InNb3O8 in P-1 | r2SCAN+rVV10 | formation energy from the elements -2.65 eV/atom
NiCuAu6In in P1 | DFT (r2SCAN) | formation energy from the elements -0.02 eV/atom